DFT results

According to PBE+rVV10L, a (100) film of CoPt2Ni3 (about 13 Å thick (on the ordered crystal's own axes), with Al for the outermost Pt) has a magnetic moment of 0.56 μB/atom.
According to PBE, a (100)-cut slab of PtPd (~9 Å thick ({111} of the parent cubic lattice), outermost Pd replaced by Ni) has a magnetic moment of 0.51 μB/atom.
At the PBEsol level, the Ni (001) surface (3.5 Å thick film) shows a magnetic moment of 0.72 μB/atom.
According to LDA, CoRhAgCu (P1) has a magnetic moment of 0.55 μB/atom.
According to LDA, a (010)-cut slab of FeCoB$_2$ (~8 Å thick, indexed on the ordered crystal's axes, outermost Fe replaced by Ni) has a magnetic moment of 0.11 μB/atom.
According to PBEsol, the RhCo$_4$ (110) surface (I4/m) (4.0 Å thick film) has a magnetic moment of 1.64 μB/atom.
At the optB86b-vdW level, the Ti$_2$CrN$_3$ (010) surface (Immm) (8.3 Å thick film) shows a magnetic moment of 0.37 μB/atom.
At the r²SCAN level, the (010) surface of MnCoSi (Pnma) (7.1 Å film) shows a magnetic moment of 1.38 μB/atom.
At the PBE level, a (110)-cut slab of TiN (t ≈ 9 Å, outermost Ti atoms replaced with Ta) (remark: doubtful) shows a magnetic moment of 0.05 μB/atom.
According to rev-vdW-DF2, a sheet of CdCl2-type CoCl2 (R-3m) (1 layer) has a magnetic moment of 1.00 μB/atom.
At the PBEsol level, the MgFeF$_4$ (010) surface (Cmmm) (6.8 Å thick film) shows a magnetic moment of 0.67 μB/atom.
At the optB88-vdW level, the Mn$_3$FeTe$_4$ (10$\bar{1}$0) surface (P$\bar{3}$m1) (7.1 Å thick film) shows a magnetic moment of 1.61 μB/atom.
At the PBE level, HfVS$_4$ (P2/m) shows a magnetic moment of 0.17 μB/atom.
At the MS2 level, a 2D form of NiClI (R3m) (3-layer) shows a magnetic moment of 0.66 μB/atom.
According to PBE, a (110)-cut slab of RuNiAl$_2$ (t ≈ 10 Å, outermost Al atoms replaced with Co) has a magnetic moment of 0.47 μB/atom.
At the PBEsol level, the (110) surface of Cr3Si (Fm-3m) (8.0 Å film) (remark: doubtful) shows a magnetic moment of 0.41 μB/atom.
At the WC level, RhCo (P$\bar{6}$m2) shows a magnetic moment of 1.18 μB/atom.
At the PBEsol level, the (010) surface of RhCo2 (Immm) (3.6 Å film) shows a magnetic moment of 1.65 μB/atom.
According to PBEsol, the InCo (110) surface (Pm$\bar{3}$m) (8.7 Å thick film) has a magnetic moment of 0.18 μB/atom.
According to PBE, Fe2Co (Fmmm) has a magnetic moment of 2.28 μB/atom.
According to PBE, the PtNi$_2$ (100) surface (Immm) (6.7 Å thick film) has a magnetic moment of 0.62 μB/atom.
According to PBE, the FeNiB$_2$ (010) surface (Amm2) (7.3 Å thick film) has a magnetic moment of 0.35 μB/atom.
According to PBEsol, Fe$_5$Ni (Cmmm) has a magnetic moment of 1.92 μB/atom.
At the PBE level, the (010) surface of CrNiTe2 (Imm2) (5.7 Å film) shows a magnetic moment of 0.92 μB/atom.